Relaxed structures from a DFT study of the etch step (*Ge)2(*GeH)Ge• + NF3(g) → (*Ge)2(*GeH)GeF + NF2(g) (the dangling bond taking F from NF3) on Ge(100)-(2×1), with one H on each dimer atom

They can include metastable forms, forms that only their symmetry keeps from distorting, and reference structures, such as a clean host or a free molecule. Many lattices were held, and may come from another functional. Learned potentials proposed many of the starting structures, and made any amorphous part.

A slab (3 F, 56 Ge, 23 H and 1 N atoms, net moment 1 μB), relaxed in r2SCAN+rVV10 with the first 32 atoms held:
83
Lattice="11.3135 0 0 0 11.3135 0 0 0 27.5" pbc="T T F"
H 3.677 0.849 6.007
H 9.331 0.846 6
H 4.808 1.98 6.007
H 10.467 1.982 6
H 0.846 3.674 6
H 6.505 3.677 6.007
H 1.982 4.811 6
H 7.637 4.808 6.007
H 3.674 6.503 6
H 9.334 6.505 6.007
H 4.811 7.639 6
H 10.465 7.637 6.007
H 0.849 9.334 6.007
H 6.503 9.331 6
H 1.98 10.465 6.007
H 7.639 10.467 6
Ge 2.828 0 6.937
Ge 8.485 0 6.937
Ge 0 2.828 6.937
Ge 5.657 2.828 6.937
Ge 2.828 5.657 6.937
Ge 8.485 5.657 6.937
Ge 0 8.485 6.937
Ge 5.657 8.485 6.937
Ge 1.414 1.414 8.352
Ge 7.071 1.414 8.352
Ge 4.243 4.243 8.352
Ge 9.899 4.243 8.352
Ge 1.414 7.071 8.352
Ge 7.071 7.071 8.352
Ge 4.243 9.899 8.352
Ge 9.899 9.899 8.352
Ge 11.29 0.023 9.762
Ge 2.81 2.847 9.764
Ge 8.506 2.808 9.765
Ge 0.022 5.634 9.761
Ge 5.633 5.681 9.764
Ge 2.852 8.462 9.763
Ge 8.463 8.505 9.764
Ge 5.68 11.29 9.762
Ge 4.245 1.412 11.098
Ge 7.07 4.247 11.096
Ge 9.899 7.069 11.096
Ge 1.414 9.9 11.09
Ge 9.899 1.414 11.263
Ge 1.417 4.244 11.258
Ge 4.243 7.072 11.267
Ge 7.069 9.896 11.262
Ge 5.666 2.831 12.463
Ge 8.482 5.652 12.469
Ge 0 8.486 12.455
Ge 2.83 11.308 12.46
Ge 0.005 2.829 12.72
Ge 2.827 5.659 12.726
Ge 5.655 8.486 12.734
Ge 8.485 11.307 12.722
Ge 1.494 1.331 14.013
Ge 6.994 1.487 14.016
Ge 4.327 4.175 14.024
Ge 9.826 4.318 14.019
Ge 7.137 6.986 14.037
Ge 1.329 7.154 14.017
Ge 9.979 9.815 14.015
Ge 4.161 9.98 14.031
Ge 5.124 0.539 15.28
Ge 3.354 2.304 15.269
Ge 7.969 3.342 15.276
Ge 6.187 5.121 15.324
Ge 10.783 6.187 15.28
Ge 9.013 7.954 15.28
Ge 2.289 9.016 15.285
Ge 0.524 10.786 15.277
H 5.511 0.188 16.734
H 2.967 2.682 16.717
H 8.363 2.943 16.717
H 11.17 5.806 16.728
H 8.643 8.342 16.729
H 2.649 8.632 16.738
H 0.138 11.168 16.725
F 5.54 8.069 17.169
N 5.272 9.067 18.102
F 6.549 9.452 18.467
F 4.882 8.324 19.199

A slab (3 F, 56 Ge, 23 H and 1 N atoms, net moment 1 μB), relaxed in r2SCAN+rVV10 with the first 32 atoms held:
83
Lattice="11.3135 0 0 0 11.3135 0 0 0 27.5" pbc="T T F"
H 3.677 0.849 6.007
H 9.331 0.846 6
H 4.808 1.98 6.007
H 10.467 1.982 6
H 0.846 3.674 6
H 6.505 3.677 6.007
H 1.982 4.811 6
H 7.637 4.808 6.007
H 3.674 6.503 6
H 9.334 6.505 6.007
H 4.811 7.639 6
H 10.465 7.637 6.007
H 0.849 9.334 6.007
H 6.503 9.331 6
H 1.98 10.465 6.007
H 7.639 10.467 6
Ge 2.828 0 6.937
Ge 8.485 0 6.937
Ge 0 2.828 6.937
Ge 5.657 2.828 6.937
Ge 2.828 5.657 6.937
Ge 8.485 5.657 6.937
Ge 0 8.485 6.937
Ge 5.657 8.485 6.937
Ge 1.414 1.414 8.352
Ge 7.071 1.414 8.352
Ge 4.243 4.243 8.352
Ge 9.899 4.243 8.352
Ge 1.414 7.071 8.352
Ge 7.071 7.071 8.352
Ge 4.243 9.899 8.352
Ge 9.899 9.899 8.352
Ge 11.291 0.023 9.762
Ge 8.507 2.808 9.767
Ge 2.808 2.851 9.763
Ge 0.018 5.635 9.761
Ge 5.634 5.68 9.763
Ge 2.852 8.463 9.765
Ge 8.461 8.506 9.763
Ge 5.68 11.291 9.76
Ge 4.243 1.411 11.092
Ge 7.069 4.246 11.098
Ge 9.894 7.069 11.097
Ge 1.415 9.901 11.091
Ge 9.9 1.413 11.265
Ge 1.413 4.245 11.257
Ge 4.247 7.072 11.267
Ge 7.069 9.898 11.261
Ge 2.83 -0.001 12.461
Ge 5.658 2.824 12.461
Ge 8.475 5.663 12.477
Ge 0.002 8.482 12.454
Ge 0.006 2.83 12.722
Ge 2.823 5.66 12.722
Ge 5.655 8.492 12.734
Ge 8.486 11.305 12.723
Ge 1.496 1.332 14.019
Ge 6.989 1.479 14.019
Ge 4.292 4.143 14.017
Ge 9.829 4.324 14.019
Ge 1.333 7.154 14.018
Ge 9.986 9.815 14.012
Ge 4.16 9.984 14.027
Ge 7.159 7.024 14.053
Ge 6.212 5.078 15.218
Ge 5.129 0.525 15.297
Ge 3.354 2.284 15.299
Ge 7.989 3.32 15.277
Ge 10.794 6.182 15.289
Ge 9.041 7.964 15.304
Ge 2.294 9.016 15.283
Ge 0.529 10.783 15.276
H 5.512 0.137 16.743
H 2.972 2.681 16.742
H 8.331 2.975 16.742
H 11.19 5.792 16.73
H 8.687 8.367 16.749
H 2.656 8.638 16.733
H 0.143 11.165 16.722
F 5.777 5.421 16.9
N 5.63 8.104 17.594
F 4.55 7.669 18.285
F 6.669 7.773 18.4

A slab (3 F, 56 Ge, 23 H and 1 N atoms, net moment 1 μB), relaxed in r2SCAN+rVV10 with the first 32 atoms held:
83
Lattice="11.3135 0 0 0 11.3135 0 0 0 27.5" pbc="T T F"
H 3.677 0.849 6.007
H 9.331 0.846 6
H 4.808 1.98 6.007
H 10.467 1.982 6
H 0.846 3.674 6
H 6.505 3.677 6.007
H 1.982 4.811 6
H 7.637 4.808 6.007
H 3.674 6.503 6
H 9.334 6.505 6.007
H 4.811 7.639 6
H 10.465 7.637 6.007
H 0.849 9.334 6.007
H 6.503 9.331 6
H 1.98 10.465 6.007
H 7.639 10.467 6
Ge 2.828 0 6.937
Ge 8.485 0 6.937
Ge 0 2.828 6.937
Ge 5.657 2.828 6.937
Ge 2.828 5.657 6.937
Ge 8.485 5.657 6.937
Ge 0 8.485 6.937
Ge 5.657 8.485 6.937
Ge 1.414 1.414 8.352
Ge 7.071 1.414 8.352
Ge 4.243 4.243 8.352
Ge 9.899 4.243 8.352
Ge 1.414 7.071 8.352
Ge 7.071 7.071 8.352
Ge 4.243 9.899 8.352
Ge 9.899 9.899 8.352
Ge 11.289 0.024 9.763
Ge 2.81 2.849 9.765
Ge 8.505 2.808 9.766
Ge 0.023 5.634 9.761
Ge 5.633 5.681 9.764
Ge 2.851 8.463 9.763
Ge 8.466 8.503 9.765
Ge 5.68 11.291 9.761
Ge 4.248 1.415 11.097
Ge 7.068 4.247 11.098
Ge 9.903 7.069 11.098
Ge 1.414 9.9 11.09
Ge 9.899 1.415 11.264
Ge 1.417 4.244 11.26
Ge 4.243 7.073 11.265
Ge 7.072 9.898 11.259
Ge 2.829 0 12.455
Ge 5.665 2.832 12.471
Ge 8.485 5.65 12.468
Ge 0.004 8.485 12.461
Ge 0.003 2.832 12.722
Ge 2.828 5.659 12.731
Ge 5.656 8.489 12.727
Ge 8.483 11.31 12.725
Ge 1.497 1.336 14.01
Ge 6.995 1.49 14.027
Ge 4.328 4.18 14.032
Ge 9.827 4.321 14.024
Ge 7.141 6.996 14.026
Ge 1.335 7.154 14.029
Ge 9.983 9.82 14.017
Ge 4.162 9.986 14.02
Ge 5.124 0.535 15.287
Ge 3.355 2.305 15.275
Ge 7.966 3.352 15.282
Ge 6.193 5.135 15.315
Ge 10.781 6.19 15.287
Ge 9.014 7.959 15.277
Ge 2.296 9.026 15.283
Ge 0.528 10.793 15.278
H 5.499 0.152 16.738
H 2.953 2.673 16.723
H 8.358 2.962 16.726
H 11.147 5.811 16.74
H 8.635 8.342 16.726
H 2.667 8.665 16.738
H 0.148 11.175 16.728
N 3.559 5.736 17.608
F 4.196 6.846 18.132
F 2.292 5.857 18.155
F 4.096 4.719 18.377

A slab (3 F, 56 Ge, 23 H and 1 N atoms, net moment 1 μB), relaxed in r2SCAN+rVV10 with the first 32 atoms held:
83
Lattice="11.3135 0 0 0 11.3135 0 0 0 27.5" pbc="T T F"
H 3.677 0.849 6.007
H 9.331 0.846 6
H 4.808 1.98 6.007
H 10.467 1.982 6
H 0.846 3.674 6
H 6.505 3.677 6.007
H 1.982 4.811 6
H 7.637 4.808 6.007
H 3.674 6.503 6
H 9.334 6.505 6.007
H 4.811 7.639 6
H 10.465 7.637 6.007
H 0.849 9.334 6.007
H 6.503 9.331 6
H 1.98 10.465 6.007
H 7.639 10.467 6
Ge 2.828 0 6.937
Ge 8.485 0 6.937
Ge 0 2.828 6.937
Ge 5.657 2.828 6.937
Ge 2.828 5.657 6.937
Ge 8.485 5.657 6.937
Ge 0 8.485 6.937
Ge 5.657 8.485 6.937
Ge 1.414 1.414 8.352
Ge 7.071 1.414 8.352
Ge 4.243 4.243 8.352
Ge 9.899 4.243 8.352
Ge 1.414 7.071 8.352
Ge 7.071 7.071 8.352
Ge 4.243 9.899 8.352
Ge 9.899 9.899 8.352
Ge 11.289 0.024 9.763
Ge 8.505 2.809 9.768
Ge 2.808 2.85 9.765
Ge 0.022 5.634 9.762
Ge 5.633 5.681 9.764
Ge 2.853 8.461 9.763
Ge 8.465 8.504 9.765
Ge 5.679 11.291 9.762
Ge 4.245 1.414 11.097
Ge 7.068 4.248 11.1
Ge 9.9 7.068 11.098
Ge 1.415 9.899 11.086
Ge 9.899 1.415 11.266
Ge 1.415 4.243 11.262
Ge 4.244 7.072 11.267
Ge 7.071 9.898 11.26
Ge 2.826 -0.001 12.456
Ge 5.666 2.829 12.471
Ge 8.482 5.652 12.474
Ge 0.004 8.486 12.453
Ge 0.002 2.83 12.73
Ge 2.827 5.657 12.728
Ge 5.659 8.488 12.731
Ge 8.483 11.311 12.726
Ge 1.495 1.331 14.019
Ge 6.995 1.49 14.031
Ge 4.323 4.174 14.028
Ge 9.821 4.32 14.031
Ge 7.138 6.991 14.04
Ge 1.331 7.154 14.017
Ge 9.986 9.817 14.011
Ge 4.16 9.984 14.017
Ge 5.123 0.531 15.286
Ge 3.357 2.301 15.279
Ge 7.958 3.355 15.289
Ge 6.175 5.132 15.325
Ge 10.784 6.19 15.286
Ge 9.018 7.962 15.276
Ge 2.3 9.013 15.281
Ge 0.529 10.781 15.284
H 5.496 0.145 16.736
H 2.973 2.677 16.729
H 8.355 2.957 16.73
H 11.173 5.816 16.734
H 8.656 8.376 16.721
H 2.686 8.625 16.727
H 0.14 11.153 16.734
N 8.094 5.958 18.247
F 7.152 6.875 18.679
F 7.721 4.826 18.947
F 9.217 6.361 18.949

A slab (3 F, 56 Ge, 23 H and 1 N atoms, net moment 1 μB), relaxed in r2SCAN+rVV10 with the first 32 atoms held:
83
Lattice="11.3135 0 0 0 11.3135 0 0 0 27.5" pbc="T T F"
H 3.677 0.849 6.007
H 9.331 0.846 6
H 4.808 1.98 6.007
H 10.467 1.982 6
H 0.846 3.674 6
H 6.505 3.677 6.007
H 1.982 4.811 6
H 7.637 4.808 6.007
H 3.674 6.503 6
H 9.334 6.505 6.007
H 4.811 7.639 6
H 10.465 7.637 6.007
H 0.849 9.334 6.007
H 6.503 9.331 6
H 1.98 10.465 6.007
H 7.639 10.467 6
Ge 2.828 0 6.937
Ge 8.485 0 6.937
Ge 0 2.828 6.937
Ge 5.657 2.828 6.937
Ge 2.828 5.657 6.937
Ge 8.485 5.657 6.937
Ge 0 8.485 6.937
Ge 5.657 8.485 6.937
Ge 1.414 1.414 8.352
Ge 7.071 1.414 8.352
Ge 4.243 4.243 8.352
Ge 9.899 4.243 8.352
Ge 1.414 7.071 8.352
Ge 7.071 7.071 8.352
Ge 4.243 9.899 8.352
Ge 9.899 9.899 8.352
Ge 11.289 0.024 9.762
Ge 2.81 2.848 9.765
Ge 8.506 2.807 9.766
Ge 0.022 5.633 9.763
Ge 5.633 5.681 9.764
Ge 2.851 8.462 9.763
Ge 8.465 8.503 9.765
Ge 5.681 11.291 9.763
Ge 4.245 1.412 11.098
Ge 7.068 4.245 11.097
Ge 9.9 7.068 11.1
Ge 1.413 9.898 11.088
Ge 9.899 1.414 11.265
Ge 1.416 4.241 11.262
Ge 4.243 7.072 11.266
Ge 7.073 9.898 11.262
Ge 5.666 2.829 12.47
Ge 8.483 5.647 12.472
Ge 0.002 8.487 12.459
Ge 2.826 11.309 12.456
Ge 0.002 2.828 12.727
Ge 2.826 5.659 12.727
Ge 5.656 8.488 12.729
Ge 8.485 11.31 12.728
Ge 1.494 1.327 14.014
Ge 6.996 1.49 14.031
Ge 4.322 4.174 14.029
Ge 9.824 4.317 14.032
Ge 7.139 6.991 14.032
Ge 1.332 7.154 14.021
Ge 9.983 9.817 14.02
Ge 4.159 9.982 14.021
Ge 5.122 0.533 15.283
Ge 3.353 2.299 15.272
Ge 7.961 3.352 15.294
Ge 6.179 5.132 15.323
Ge 10.783 6.189 15.286
Ge 9.014 7.956 15.28
Ge 2.299 9.014 15.288
Ge 0.53 10.783 15.286
H 5.497 0.157 16.735
H 2.957 2.67 16.718
H 8.347 2.966 16.742
H 11.166 5.813 16.736
H 8.637 8.34 16.73
H 2.682 8.627 16.736
H 0.147 11.169 16.734
F 4.438 6.736 19.941
N 4.472 6.575 21.316
F 5.319 5.489 21.447
F 5.297 7.619 21.698

A slab (3 F, 56 Ge, 23 H and 1 N atoms, net moment 1 μB), relaxed in r2SCAN+rVV10 with the first 32 atoms held:
83
Lattice="11.3135 0 0 0 11.3135 0 0 0 27.5" pbc="T T F"
H 3.677 0.849 6.007
H 9.331 0.846 6
H 4.808 1.98 6.007
H 10.467 1.982 6
H 0.846 3.674 6
H 6.505 3.677 6.007
H 1.982 4.811 6
H 7.637 4.808 6.007
H 3.674 6.503 6
H 9.334 6.505 6.007
H 4.811 7.639 6
H 10.465 7.637 6.007
H 0.849 9.334 6.007
H 6.503 9.331 6
H 1.98 10.465 6.007
H 7.639 10.467 6
Ge 2.828 0 6.937
Ge 8.485 0 6.937
Ge 0 2.828 6.937
Ge 5.657 2.828 6.937
Ge 2.828 5.657 6.937
Ge 8.485 5.657 6.937
Ge 0 8.485 6.937
Ge 5.657 8.485 6.937
Ge 1.414 1.414 8.352
Ge 7.071 1.414 8.352
Ge 4.243 4.243 8.352
Ge 9.899 4.243 8.352
Ge 1.414 7.071 8.352
Ge 7.071 7.071 8.352
Ge 4.243 9.899 8.352
Ge 9.899 9.899 8.352
Ge 11.291 0.024 9.763
Ge 2.809 2.848 9.765
Ge 8.506 2.808 9.766
Ge 0.022 5.633 9.763
Ge 5.633 5.682 9.763
Ge 2.851 8.463 9.764
Ge 8.464 8.504 9.765
Ge 5.68 11.291 9.763
Ge 4.245 1.413 11.1
Ge 7.068 4.247 11.097
Ge 9.899 7.068 11.099
Ge 1.415 9.901 11.091
Ge 9.899 1.414 11.264
Ge 1.416 4.241 11.26
Ge 4.244 7.074 11.266
Ge 7.071 9.896 11.263
Ge 5.665 2.833 12.468
Ge 8.482 5.649 12.474
Ge 0 8.488 12.455
Ge 2.831 11.309 12.464
Ge 0.002 2.828 12.725
Ge 2.828 5.659 12.725
Ge 5.658 8.487 12.736
Ge 8.483 11.31 12.726
Ge 1.494 1.331 14.017
Ge 6.995 1.492 14.024
Ge 4.324 4.179 14.029
Ge 9.825 4.318 14.028
Ge 7.138 6.989 14.04
Ge 1.331 7.153 14.013
Ge 9.982 9.817 14.018
Ge 4.163 9.981 14.036
Ge 5.122 0.545 15.285
Ge 3.352 2.308 15.275
Ge 7.964 3.349 15.288
Ge 6.182 5.127 15.329
Ge 10.787 6.187 15.282
Ge 9.019 7.954 15.279
Ge 2.292 9.012 15.283
Ge 0.528 10.784 15.283
H 5.504 0.204 16.744
H 2.973 2.687 16.726
H 8.357 2.952 16.73
H 11.173 5.814 16.733
H 8.662 8.333 16.733
H 2.649 8.613 16.733
H 0.148 11.164 16.734
N 5.452 8.907 17.706
F 5.533 7.539 17.91
F 6.634 9.345 18.275
F 4.53 9.28 18.668
